ordered BaHf0.5Zr0.5S3 (P21/c) / r²SCAN (remark: doubtful) / orientationally averaged effective hole mass (harmonic average): 0.407 m0
yttrium niobate (YNbO4) (P2/c) / SCAN / orientationally averaged effective hole mass (harmonic average): 1.775 m0
Sc3In2GaN6 (P3m1) / r²SCAN / orientationally averaged effective hole mass (harmonic average): 0.624 m0
K3TlCl4 (Pm-3m) / GGA-PBE / orientationally averaged effective hole mass (harmonic average): 0.462 m0 / Voigt–Reuss–Hill shear modulus: 8.66 GPa / modulus of elasticity (Hill average): 22.23 GPa / highest Γ-point phonon frequency of the simulation cell: 129.0 1/cm / E_mix (ref. KCl and TlCl, both Fm-3m): -3.32 meV/atom / Poisson's ratio (Hill): 0.284
LaYAl2O6 (R32) / GGA-PBE (remark: doubtful) / orientationally averaged effective hole mass (harmonic average): 1.014 m0
diindium pentatelluride (In2Te5) (I4/m) / GGA-PBE / orientationally averaged effective hole mass (harmonic average): 0.456 m0
ordered In0.4Ga0.4Al0.2P (R3m) / r²SCAN / orientationally averaged effective hole mass (harmonic average): 0.283 m0
ordered Mg0.5Cd0.5Cl2 (P2/c) / PBE+D3(BJ) (remark: doubtful) / orientationally averaged effective hole mass (harmonic average): 3.007 m0
ordered NaTa0.5Nb0.5O3 (R3) / r²SCAN (remark: doubtful) / orientationally averaged effective hole mass (harmonic average): 4.375 m0
ordered In0.25Al0.75As0.25P0.25Sb0.5 (Cm) / AM05 / orientationally averaged effective hole mass (harmonic average): 0.167 m0
ordered Al0.5Ga0.5Cl3 (C2), freestanding sheet, layer number N = 1 / PBE+D3(BJ) (remark: doubtful) / orientationally averaged effective hole mass (harmonic average): 1.081 m0
Li4C2SO5 (C2) / GGA-PBE (remark: doubtful) / orientationally averaged effective hole mass (harmonic average): 2.507 m0
InGaAlAs3 (Imm2) / GGA-PBE (remark: doubtful: the gap is so narrow that the bands may be inverted) / orientationally averaged effective hole mass (harmonic average): 0.061 m0
HgGeSe2 (Pmn21) / LAK / orientationally averaged effective hole mass (harmonic average): 0.424 m0
2H-WSSe, freestanding sheet, thickness of 2 layers / r2SCAN+D3(BJ) / orientationally averaged effective hole mass (harmonic average): 1.151 m0
CdHgZnS3 (Cm) / PBE+D3 / orientationally averaged effective hole mass (harmonic average): 0.240 m0
BaSrTiO4 (I4mm) / GGA-PBEsol (remark: doubtful) / orientationally averaged effective hole mass (harmonic average): 1.735 m0
Li9Bi2Sb (Immm) / GGA-PBEsol / orientationally averaged effective hole mass (harmonic average): 0.232 m0 / Voigt–Reuss–Hill shear modulus: 24.45 GPa / modulus of elasticity (Hill average): 58.17 GPa / highest Γ-point phonon frequency of the simulation cell: 389.6 1/cm / E_mix (ref. Li3Bi and Li3Sb, both Fm-3m): 1.154 meV/atom / Poisson's ratio (Hill): 0.190
CdZnNb2O7 (C2) / GGA-PBE (remark: doubtful) / orientationally averaged effective hole mass (harmonic average): 2.677 m0
ordered In0.25Ga0.75N (P3m1) / GGA-PBEsol / orientationally averaged effective hole mass (harmonic average): 0.383 m0
Ga3AsPN (P21) / GGA-PBEsol (remark: doubtful) / orientationally averaged effective hole mass (harmonic average): 0.439 m0
ordered CdI1.5Cl0.5 (R-3m), freestanding sheet, thickness of 2 layers / r2SCAN+D3(BJ) (remark: doubtful) / orientationally averaged effective hole mass (harmonic average): 0.617 m0
Sc3AlIn2N6 (C2/m) / optB88-vdW (remark: doubtful) / orientationally averaged effective hole mass (harmonic average): 0.692 m0
SnSSe, freestanding sheet / LDA / orientationally averaged effective hole mass (harmonic average): 0.350 m0
orthorhombic silicon phosphide (Cmc21), freestanding sheet, thickness of 2 layers / r2SCAN+D3(BJ) / orientationally averaged effective hole mass (harmonic average): 2.067 m0
La2OSeS (Pmn21) / GGA-PBEsol / orientationally averaged effective hole mass (harmonic average): 0.978 m0 / E_mix (ref. La2OS2 and La2OSe2, both Pnma): -5.368 meV/atom
HfSn2Se6 (C2/m), freestanding sheet, layer number N = 1 / optB88-vdW / orientationally averaged effective hole mass (harmonic average): 0.290 m0
MoTeSe (C2/m), freestanding sheet, thickness of 2 layers / r2SCAN+D3(BJ) / orientationally averaged effective hole mass (harmonic average): 3.182 m0
KLaSi2O6 (Pmn21) / GGA-PBEsol (remark: doubtful) / orientationally averaged effective hole mass (harmonic average): 4.164 m0
ordered Mg0.5Cd0.5In2O4 (F-43m) / WC (remark: doubtful) / orientationally averaged effective hole mass (harmonic average): 7.601 m0
In4P3As (Cm) / r²SCAN / orientationally averaged effective hole mass (harmonic average): 0.163 m0
ordered Sn0.5Si0.5O2 (Pmn21) / GGA-PBEsol / orientationally averaged effective hole mass (harmonic average): 1.545 m0